Computed values

When MnZnFrF₆ in Imma is calculated with r2SCAN+U, the mean spins with what they induce (Mn) is 4 μB.

When Mn₂CuO₆ in P-31m is calculated with r2SCAN, the mean spins with what they induce (Mn) is 1.63 μB.

When PtCoTeO₆ in P4₂nm is calculated with r2SCAN+U, the mean spins with what they induce (Co) is 3 μB.

We ran r2SCAN on CoLiAs in P4/nmm (remark: With all its spins parallel, the crystal lies 9.1 meV per spin above this order in r2SCAN, which is far less than in the model. So its spins don't follow the model, and none of these values can be relied on) and found that its mean spins with what they induce (Co) is 0.86 μB.

We ran r2SCAN+U on CsAgFeF6 in Pnma and found that its mean spins with what they induce (Ag) is 1 μB and its mean spins with what they induce (Fe) is 5 μB.

We ran r2SCAN+U on MnCa₃O₄ in Pmmm and found that its mean spins with what they induce (Mn) is 5 μB.

We ran r2SCAN+U+rVV10 on K6NiCl8 in Fm-3m and found that its mean spins with what they induce (Ni) is 2 μB.

When C₄H₇CuNO₅ in P2₁/c is calculated with r2SCAN+rVV10, the mean spins with what they induce (Cu) is 1 μB.

When Pt₅Rh₂ in C2/m is calculated with r2SCAN, the mean spins with what they induce (Rh) is 1.02 μB.

When Ni2Co(PO4)2 in P21 is calculated with r2SCAN+U, the mean spins with what they induce (Co) is 3 μB.

We ran r2SCAN+U+rVV10 on tolbachite (copper(II) chloride) and found that its mean spins with what they induce (Cu) is 1 μB.

We ran r2SCAN on FeSr₂TlO₅ in Cmc2₁ and found that its mean spins with what they induce (Fe) is 4.84 μB.

We ran r2SCAN+U on gillespite-type CrBaSi₄O₁₀ and found that its mean spins with what they induce (Cr) is 4 μB.

When Cs4NiAs2 in R-3m is calculated with r2SCAN+rVV10, the mean spins with what they induce (Ni) is 2 μB.

We ran r2SCAN on Ag2TiF7 in C2/c and found that its mean spins with what they induce (Ag) is 0.50 μB.

When MnTiGe in P-62m is calculated with r2SCAN, the mean spins with what they induce (Mn) is 2.58 μB.

When IrCuAgO₄ in Imma is calculated with r2SCAN, the mean spins with what they induce (Cu) is 0.49 μB and the mean spins with what they induce (Ir) is 1.42 μB.

When VTiSrO₅ in C2/c is calculated with r2SCAN+U, the mean spins with what they induce (V) is 1 μB.

We ran r2SCAN on CrLiCs₂H₆ in P-3m1 and found that its mean spins with what they induce (Cr) is 3 μB.

We ran r2SCAN on RhLi₆KO₆ in R-3m and found that its mean spins with what they induce (Rh) is 1.99 μB.

We ran r2SCAN+U on EuRu2P2 in I4/mmm and found that its mean spins with what they induce (Eu) is 6.99 μB.

When MgCrVP₂O₁₀H₂ in P-1 is calculated with r2SCAN+U, the mean spins with what they induce (Cr) is 3 μB and the mean spins with what they induce (V) is 2 μB.

We ran r2SCAN on PdNiAgO₄ in Imma and found that its mean spins with what they induce (Ni) is 1 μB.

When CrSnO4 in C2/m is calculated with r2SCAN+U, the mean spins with what they induce (Cr) is 2 μB.